Within DFT (LDA), alpha-germanium(IV) nitride (-1% (0001) biaxial strain) is found to have an electron effective mass of 0.28 m0.